Within PBEsol, Cr$_3$Ge (Pm$\bar{3}$m, no. 221) is found to have a volume per atom of 11.8 Å³/atom. Within PBEsol, ZrTi$_6$N$_7$ (C2/m, no. 12) (ε$_{biax}$ = +1.5% in the (001) plane) is found to have a distance from zirconium to the furthest atom in its first coordination sphere of 2.221 angstrom and a strain along the (001) plane normal of -0.812 %. Within PBE, Cs$_4$BiNbCl$_{12}$ (P$\bar{3}$m1, no. 164) is found to have a volume per atom of 37.1 Å³/atom. Within PET-OMAD-S+D3(BJ) (machine-learned potential), ZrPtS$_4$ (C2/m, no. 12) (uniaxial strain ∥ [001]: -0.8%) is found to have an E(ε) − E(0) of 0.394 meV/atom and a uniaxial tensile stress (negative in compression) of -0.794 GPa. Within PBEsol, HfGeO4 (Cmmm) is found to have a directionally averaged hole effective mass (harmonic mean) of 1.673 m_e, a G$_H$ of 115.5 GPa, a Young's modulus E in the Hill approximation of 297.2 GPa, a VRH Poisson's ratio of 0.287 and a longitudinal sound velocity v$_l$ (polycrystalline) of 6.998 km/s. Within r²SCAN, beta-GaN (ε$_{biax}$ = -1.2% in the (001) plane) is found to have a theoretical lowest direct bandgap of 2.209 eV. Experiment gives unstrained GaN (zincblende, F-43m) a band gap of 3.23 eV (direct, modulated photoreflectance). Cd$_8$S$_4$Se$_3$Te (P3m1, no. 156) was studied in MACE-MPA-0 (machine-learned potential), where its elastic tensor component C$_{44}$ equals 11.78 GPa, its VRH Poisson's ratio equals 0.357, its longitudinal sound velocity v$_l$ (polycrystalline) equals 3.493 km/s, its v$_t$ (polycrystal) equals 1.646 km/s and its θ$_D$ from elastic constants equals 179.6 K. Within PET-OMAD-S (machine-learned potential), Co3Sn3Si (Cm) (+2% biaxial strain in the (001) plane) is found to have a volume per atom of 16.5 Å³/atom. B$_2$NAs (P3m1, no. 156) was studied in PBEsol, where its DOS within ~0.2 eV of E$_F$ equals 0.052 states/eV per atom. Ti6GaBSb (P-6) (at 4 GPa) was studied in LDA, where its volume per atom equals 14.8 Å³/atom. LiAgIn2 (F-43m) was studied in PET-MAD-S 1.6 (machine-learned potential), where its E$_f$ equals -0.16 eV per atom. Cr$_2$HfTiN$_4$ (P2/m, no. 10) was studied in PET-OMat-S (machine-learned potential), where its volume per atom equals 9.7 Å³/atom.